Calculated properties

MoCl5/chlorinated m-HfO2(-111) with 2.3 terminal + 6.9 bridging Cl nm⁻², adsorbed without dissociation, 0.76/nm² / r²SCAN+rVV10 / shortest bond from adsorbate Mo to surface Cl: 2.80 Å / largest change in Mo-Cl bond length on adsorption: 0.038 Å
gaseous SnMe3(dmae), name: (2-dimethylaminoethoxo)trimethyltin / binary-encounter-Bethe (BEB) theory on G0W0 levels//ωB97X-D3(BJ) (remark: not checked against measurements) / total electron-impact ionization cross section at 70 eV: 30.0 Å² / total electron-impact ionization cross section at 100 eV: 29.1 Å² / total electron-impact ionization cross section at 200 eV: 22.8 Å² / total electron-impact ionization cross section at 500 eV: 13.3 Å² / total electron-impact ionization cross section at 1000 eV: 8.02 Å²
the reaction cyclo[C(CH3)N(CH3)SiHN(CH3)]* → SiHN(C(CH3)(NCH3))(CH3)* on Co(0001) / rev-vdW-DF2 (remark: this method missed its lab check; DFT didn't follow the whole path) / activation barrier from the adsorbed reactant: 0.24 eV
amorphous GeSe2 network, reaction Se-Se + H2 → Se-H + H-Se of one molecule with one Se-Se bond, at one 2.35 Å bond picked as typical, with the attacked Se bonded to 1 Se and 1 Ge, and the leaving Se to 1 Se and 1 Ge at an angle of 94° to the bond, at the transition state / r²SCAN+rVV10 (remark: a learned potential made the glass; other bonds change too) / Bader charge of the attacked Se: -0.51 e / Bader charge of the leaving Se: -0.14 e / Bader charge of the molecule's attacking H: 0.07 e / Bader charge of the transferred H: -0.09 e
the reaction AlCl3* + CuI* → AlCl3I* + Cu* on Al/Cu-terminated θ-CuAl2(101) / harmonic transition-state theory on r²SCAN+rVV10//rev-vdW-DF2 (remark: the same calculation in rev-vdW-DF2 missed its lab check on barriers; only an estimate, as no saddle converged; further bonds break past the saddle) / log10 of the forward rate constant in s⁻¹ (200 °C, per site at unit coverages): 1.7 / log10 of the forward rate constant in s⁻¹ (300 °C, per site at unit coverages): 3.6 / log10 of the forward rate constant in s⁻¹ (400 °C, per site at unit coverages): 4.9 / log10 of the backward rate constant in s⁻¹ (300 °C, per site at unit coverages): 11.0
AlN(0001), with three F for every four top Al atoms, surface F atom (bonded to H and Al; donating an H bond to Br; level with the adsorbate-free surface's top heavy atom) beside reacted HBr (split into Br (on Al) and H (on F)), coverage 1.00 per nm² / r²SCAN on r²SCAN+rVV10 geometries (remark: the slab has an unscreened polarization field; other products may be lower) / Bader charge of F (ground state): -0.81 e / Bader charge of F (with the core hole, counting its charge): -0.04 e
single S-for-Si substitution in the surface plane of Ti5Si3(0001) with mixed Si/Ti termination / r²SCAN+rVV10 on rescaled rev-vdW-DF2 geometries (remark: the same calculation in rev-vdW-DF2 missed its lab check on pure metals; the slab may have a lower magnetic state; reference state: not fully relaxed) / segregation energy (from the like site 5.1 Å deep, negative if this site is favored): -1.49 eV
pristine (100) face of TiN, ordered monolayer of the carboxylic acid C7HF5O2 (R-COOH → RCOO* + ½ H2, R = pentafluorophenyl), coverage 3.74 molecules nm⁻², 2 per surface cell / optB88-vdW on rev-vdW-DF2 geometries (remark: not checked against measurements) / reaction energy per molecule (from the uncoated surface and the gas, negative if favourable): -3.11 eV
tetragonal P4mm PbZr0.5Ti0.5O3(001) slab between two VN(001) contacts held at the same potential, 17 cation planes thick, ending in PbO, ordered alloy, rock-salt VN strained to fit the film, abrupt single-domain model / PBEsol with a finer k-mesh on r²SCAN+rVV10 geometries (remark: the same calculation in r2SCAN+rVV10 missed its lab check; carriers spilled into the film in r2SCAN+rVV10, so barriers and fields reflect a pinned band edge, not the interface; includes any change in the interface's bonding) / change in the electron barrier on polarization switching (pointing away from the electrode minus toward it): -0.52 eV
amorphous Si2N2O surface carrying 1.7 NH2, 3.4 OH and 3.4 NH per nm², with 6.8 HF per nm² adsorbed, in-plane supercell area: 1.18 nm2 / r²SCAN+rVV10 (remark: a rebuilt layer, which a real surface needn't reach; one patch of a glass that a learned potential made; the starting surface has a lower form) / mean Bader charge before the modification (lifted surface N bonded to 2 H of the added atoms): -2.00 e / mean Bader charge after the modification (lifted surface N bonded to 2 H of the added atoms): -1.11 e
Mo5Si3 thermal ALD with alternating Mo(CO)6 and Si2H6 pulses, Mo(CO)6 first, on Si-terminated Mo5Si3(110), doses: 10 Pa for 2 s then 100 Pa for 10 s, with 5 s purges / a mean-field microkinetic model on rev-vdW-DF2 (worse than guessing on published processes) (remark: this model missed its lab check; growth from the precursor alone may be false; the model has no sink for the precursor's carbon, so any that stays limits growth; no growth of Mo5Si3; that may be false, as this functional puts deposition too far uphill) / net Mo growth per cycle (300 °C): 0.046 atoms/nm² / net Si growth per cycle (300 °C): 0.093 atoms/nm² / net Mo growth per cycle (400 °C): 0.11 atoms/nm² / net Si growth per cycle (400 °C): 0.22 atoms/nm²
α-tin(II) oxide (P4/nmm, No. 129), complex of yttrium incorporated on the tin sublattice and yttrium incorporated on the tin sublattice, net charge +2 e / r2SCAN meta-GGA / Bader charge of O (one atom 4.9 Å from the defect's centre): -1.35 e / Bader charge of Sn (one atom 5.5 Å from the defect's centre): 1.26 e / Bader charge of O (one atom 5.6 Å from the defect's centre): -1.31 e / Bader charge of O (one atom 6.5 Å from the defect's centre): -1.31 e